First-principles data

MEAM (force field) run on Mn-Fe-Co-Ni compound Mn2FeCo3Ni6 (Pmm2, no. 25), +1.6% (001) biaxial strain, out-of-plane dimension fixed finished: strain-induced change in total energy = 7.112 meV per atom, half-trace of the in-plane stress tensor (compression negative) = 6.075 GPa
GFN1-xTB (tight binding) run on ordered Ge0.25Si0.75 (C2/m, no. 12), uniaxially strained by +1.5% along [100] finished: strain-induced change in total energy = 2.005 meV per atom, uniaxial normal stress (compression negative) = 1.899 GPa
MACE-MPA-0 (machine-learned potential) run on W-Co-Al compound W2CoAl5 (P4/mmm, no. 123), uniaxial ε_[100] = +1.5%, ε⊥ = 0 finished: strain-induced change in total energy = 1.819 meV per atom, uniaxial normal stress (compression negative) = 2.719 GPa
DFT-PBEsol run on ordered Ga0.2Al0.8As (R3m, no. 160), uniaxially strained by +2.4% along [0001] finished: strain-induced change in total energy = 5.035 meV per atom, uniaxial normal stress (compression negative) = 2.971 GPa
PET-OMAD-S (machine-learned potential) run on cobalt platinum palladium silicide (Co2PtPdSi2) (P-4m2, no. 115), uniaxially strained by +1.5% along [001] finished: strain-induced change in total energy = 2.562 meV per atom, uniaxial normal stress (compression negative) = 4.014 GPa
MACE-MPA-0 (machine-learned potential) run on cubic BaTiO3 (Pm-3m), +2% uniaxial strain along [001] finished: strain-induced change in total energy = 3.324 meV per atom, uniaxial normal stress (compression negative) = 3.969 GPa
DFT-PBE run on copper chloride (CuCl) (I41/amd, no. 141), uniaxially strained by +1.6% along [100] finished: strain-induced change in total energy = 0.263 meV per atom, uniaxial normal stress (compression negative) = 0.228 GPa
r2SCAN+rVV10 run on vanadium tantalum niobium carbide (VTa2NbC4) (Pmm2, no. 25), uniaxially strained by -2.25% along [100] finished: strain-induced change in total energy = 8.897 meV per atom, uniaxial normal stress (compression negative) = -11.50 GPa
PET-MAD-S 1.6+D3(BJ) (machine-learned potential) run on beta-GaSe (P63/mmc, no. 194), +2.4% (0001) biaxial strain finished: strain-induced change in total energy = 9.950 meV per atom, half-trace of the in-plane stress tensor (compression negative) = 2.591 GPa
DFT (LDA) run on γ-InSe, uniaxially strained by -0.8% along [11-20] (remark: doubtful: it includes the strain energy of another functional's geometry) finished: strain-induced change in total energy = -0.404 meV per atom
MACE-MPA-0 (machine-learned potential) run on Ru-Co compound RuCo11 (Pmm2, no. 25), -2% (001) biaxial strain finished: strain-induced change in total energy = 11.50 meV per atom, half-trace of the in-plane stress tensor (compression negative) = -8.666 GPa
PET-OMat-S (machine-learned potential) run on ordered PbS0.2Te0.8 (I4/mmm, no. 139), +1.5% (001) biaxial strain finished: strain-induced change in total energy = 4.548 meV per atom, half-trace of the in-plane stress tensor (compression negative) = 1.372 GPa
EAM (force field) run on Co-Ag-Cu compound Co2AgCu (R3m, no. 160), -1% (0001) biaxial strain finished: strain-induced change in total energy = 2.036 meV per atom, half-trace of the in-plane stress tensor (compression negative) = -2.548 GPa
SevenNet-0 (machine-learned potential) run on lithium hafnium tungsten oxide (Li2HfWO6) (R3, no. 146), +1.5% shear deformation between [0001] and [1-100] finished: strain-induced change in total energy = 0.667 meV per atom, shear stress τ = 1.280 GPa
DFT-r2SCAN run on indium aluminum nitride (In5AlN6) (P-4m2, no. 115), +2.25% (001) biaxial strain, out-of-plane dimension fixed finished: strain-induced change in total energy = 13.55 meV per atom, half-trace of the in-plane stress tensor (compression negative) = 6.583 GPa
PET-OMAD-S (machine-learned potential) run on zirconium niobium tantalum silicide (ZrNb2TaSi8) (C222, no. 21), +2.4% (001) biaxial strain finished: strain-induced change in total energy = 19.67 meV per atom, half-trace of the in-plane stress tensor (compression negative) = 8.452 GPa
SevenNet-l3i5 (machine-learned potential) run on Ge2Sb2Te5 (Cm, no. 8), +2% (001) biaxial strain finished: strain-induced change in total energy = 5.404 meV per atom, half-trace of the in-plane stress tensor (compression negative) = 1.306 GPa
DFT (LDA) run on Ru-Ir compound Ru5Ir (P-6m2, no. 187), uniaxially strained by +0.8% along [1-100] finished: strain-induced change in total energy = 1.436 meV per atom, uniaxial normal stress (compression negative) = 4.386 GPa
PET-OMat-S (machine-learned potential) run on Ge3Si (P-4m2), +3% shear strain between [100] and [001] finished: strain-induced change in total energy = 3.957 meV per atom, shear stress τ = 1.799 GPa
DFT-PBE run on Ga2SeS, sheet, +1% biaxial strain in its plane finished: strain-induced change in total energy = 1.281 meV per atom, average in-plane stress (tensile positive) = 0.844 N/m
SCAN run on HgGeSe2 (Pmn21), -2.4% biaxial strain in the (001) plane (remark: doubtful: it relaxed to a cell whose proportions differ from the given one's by over 8%) finished: strain-induced change in total energy = 7.178 meV per atom, half-trace of the in-plane stress tensor (compression negative) = -1.764 GPa
SevenNet-l3i5 (machine-learned potential) run on TiMnGa2 (Cmmm), +1.5% biaxial strain in the (001) plane finished: strain-induced change in total energy = 2.080 meV per atom, half-trace of the in-plane stress tensor (compression negative) = 1.449 GPa
PBE+D4 run on BaAg2Se2 (I4/mmm), +2% biaxial strain in the (001) plane finished: strain-induced change in total energy = 5.066 meV per atom, half-trace of the in-plane stress tensor (compression negative) = 1.655 GPa
CHGNet 0.3.0 (machine-learned potential) run on Mo-Co-Ni compound Mo2Co2Ni (I4/mmm, no. 139), +2.25% (110) biaxial strain finished: strain-induced change in total energy = 4.443 meV per atom, half-trace of the in-plane stress tensor (compression negative) = 2.227 GPa
MEAM (force field) run on Mn-Fe-Ni compound MnFeNi6 (P4/mmm, no. 123), -1.2% (001) biaxial strain finished: strain-induced change in total energy = 2.593 meV per atom, half-trace of the in-plane stress tensor (compression negative) = -3.131 GPa
SevenNet-l3i5 (machine-learned potential) run on GeSi2O6 (C2, no. 5), +2% (001) biaxial strain finished: strain-induced change in total energy = 2.451 meV per atom, half-trace of the in-plane stress tensor (compression negative) = 1.399 GPa
SevenNet-0 (machine-learned potential) run on Tb3Al (Pm-3m), -2% uniaxial strain along [111] finished: strain-induced change in total energy = 1.277 meV per atom, uniaxial normal stress (compression negative) = -0.772 GPa
r2SCAN+rVV10 run on ordered W0.5Mo0.5SSe (P3m1, no. 156), -0.75% (0001) biaxial strain (remark: doubtful: it includes the strain energy of another functional's geometry) finished: strain-induced change in total energy = 5.636 meV per atom
DFT-PBEsol run on w-BN (P63mc), +1% biaxial strain in the (10-10) plane finished: strain-induced change in total energy = 3.666 meV per atom, half-trace of the in-plane stress tensor (compression negative) = 9.957 GPa
DFT-PBEsol run on In2TeS (Fmmm), -1.6% biaxial strain in the (001) plane finished: strain-induced change in total energy = 3.701 meV per atom, half-trace of the in-plane stress tensor (compression negative) = -1.174 GPa
MACE-MPA-0 (machine-learned potential) run on strontium zirconium titanium oxide (Sr3ZrTi2O9) (P4/mmm, no. 123), +2% (110) biaxial strain finished: strain-induced change in total energy = 10.09 meV per atom, half-trace of the in-plane stress tensor (compression negative) = 5.946 GPa
vdW-DF-cx run on α-Si3N4 (P31c), +1.6% biaxial strain in the (0001) plane (remark: doubtful: it includes the strain energy of another functional's geometry) finished: strain-induced change in total energy = -1.124 meV per atom